DFT results

ωB97X-D3(BJ) (ωB97X-V for some structures) predicts that the entrance-channel complex of the gas-phase protolysis reaction Ni(acac)2 + (CH₃)₃CNH₂ = Ni((CH₃)₃CNH)(acac) + Hacac (triplet; Hacac: acetylacetone (enol), acac: acetylacetonate) (remark: a ground state's spin is unsure) has an entropy at 298 K and 1 bar relative to the separated reactants of -184.7 J/(mol K).

RPBE on r²SCAN geometries gives tantalum diffusion by exchange with a vacancy in AlRh [Pm3̄m, no. 221] (on Rh's site, paired with a vacancy of Rh, rich limits set by the pure elements or spontaneous vacancies, ignoring other compounds) (remark: the same calculation in r2SCAN missed its lab check; an upper bound; diffusion in real samples may be far faster) an activation energy of diffusion with equilibrium vacancies (Rh-rich) of 4.70 eV and an activation energy of diffusion with equilibrium vacancies (Al-rich) of 3.11 eV.

HSE06 on r²SCAN geometries predicts that an O atom (bonded to 3 Ga; 2.77 Å from the defect) at an O vacancy (charge 0; the missing O was bonded to 3 Ga; nearest metals Ga at 1.4 Å, Ga at 1.6 Å, Ga at 2.3 Å, In at 3.2 Å and In at 3.7 Å) in amorphous In-Ga-O with In:Ga = 1:2 (remark: such values missed their lab check; a learned potential made the glass; includes a lasting rearrangement of the glass) has a quadrupole coupling C_Q of ¹⁷O of 6.50 MHz.

r²SCAN+rVV10//rev-vdW-DF2 gives the reaction CH₂CCH* → CH₂C* + CH* on Mo/Si-terminated tetragonal MoSi₂(110) (remark: not checked against measurements) a reaction energy (each species adsorbed separately) of -1.05 eV.

HSE06 on r²SCAN geometries predicts that an extra Co atom in amorphous silicon oxycarbide with 9% C and no H (mean over cells' lowest sites) (remark: not checked against measurements; the glass is a bond-switching model) has a transition level above valence band (+2/+1) of 2.17 eV, a transition level above valence band (+1/0) of 3.04 eV and a transition level above valence band (0/-1) of 4.32 eV.

PBEsol on HSE06 geometries predicts that the point defect Mn_La in hexagonal La₂O₃ [P3̄m1, no. 164] (charge 0, spin 2, about C1 symmetry, nucleus: La with 7 O at 2.35 to 2.73 Å, 3.38 Å from the atom with the most spin, mean of 2 alike) has a net spin on the atom (in its Voronoi cell) of 0.004 electrons.

RPBE//r²SCAN+rVV10 gives the reaction O-SiH2(NHtBu)* + NH2 → O-SiH(NHtBu)* + NH3 (hydrogen abstraction by a radical; following O-H* + SiH2(NHtBu)2 → O-SiH2(NHtBu)* + tBuNH2; the grafted Si is bonded to one O of the surface) on (101) face of α-cristobalite (SiO₂) bearing 4.9 single silanols (≡Si–OH) per square nanometre (1.63 nm² cell) (remark: not checked against measurements) a reaction energy (from the separated reactants to the separated products) of -0.92 eV, a reaction energy (from the separated reactants to the adsorbed products, before desorption) of -1.06 eV and a desorption energy of the gaseous product of 0.14 eV.

r²SCAN gives polar orthorhombic (Pca21) ZrO2 with Ga on 6.25% of the cation sites and compensating vacancies on 1.56% of the O sites ((111) film at +1% biaxial strain, one quasi-random Zr30Ga2O63 cell, uniform polarization reversal with the polar and spacer layers swapping roles) (remark: the same calculation in r2SCAN+rVV10 missed its lab check; real films switch at far lower fields) an intrinsic coercive field from the path's steepest slope (forward) of 4.5 MV/cm and an intrinsic coercive field from the path's steepest slope (backward) of 2.0 MV/cm.

r²SCAN gives interstitial H near the interface of pseudomorphic Ge on Si(001) (4.1 Å into the Si from interface 1, bonded to 2 Si at charge +1, bonded to 1 Si at charge -1, Fermi level at the VBM of Ge, against H2 molecules) (remark: one site in one model; its depth differs with its charge; not checked against measurements) a formation energy (charge +1) of 1.95 eV.

RPBE//rev-vdW-DF2 gives the reaction Pt(CH3)3(Cp)* → Pt(CH2)(CH3)2(Cp)* + H* on Si-terminated PtSi(011) (axes b < a < c) precovered with 17.7 Pt per nm² (1.58 nm² cell) (remark: the barrier may be far too high, as the path may not begin at the reactant's lowest pose; it binds differently on the clean surface) an energy of the transition state less that on the clean surface, both relative to the gas of -0.88 eV.

GGA-PBEsol predicts that Hf grain-boundary diffusion in the (112̄2)[11̄00] symmetric tilt GB of HCP Ru (remark: the same calculation in r2SCAN missed its lab check) has a segregation energy from its most stable site in bulk Ru (negative if bound) of -0.57 eV.

r²SCAN predicts that the point defect Sᵢ in AlSc [Pm3̄m, no. 221] (most stable site, S next to 2 Al and 4 Sc, S taken from S2 gas) (remark: not checked against measurements) has a solution energy (without zero-point energy) of -1.06 eV and a solution energy (with zero-point energy) of -1.01 eV.